r2SCAN run on Cu7Pt3 in C2/m, monoclinic finished: cell volume per atom = 12.7 Å3/atom
HSE06 run on SnNi8As2(001) surface in P-1, triclinic, film thickness 6.0 Å finished: computed electronic band gap = 0.00 eV
r2SCAN run on Rh4CoCr2V in I4/mmm, tetragonal (remark: doubtful) finished: D(E) averaged from about 0.4 eV below to about 0.4 eV above EF = 1.111 states/eV per atom, spin polarization near the Fermi level = 14.25 %, largest local spin magnetic moment μ_spin = 2.326 μB
r2SCAN run on Au3Rb2CsAs2 in R-3m, rhombohedral finished: elastic constant C33 = 48.75 GPa, elastic constant C44 = 10.89 GPa, polycrystalline Poisson's ratio ν (Hill average) = 0.315, longitudinal wave speed cL in a polycrystal = 2.238 km/s, polycrystalline transverse sound velocity = 1.163 km/s, elastic Debye temperature θD = 123.1 K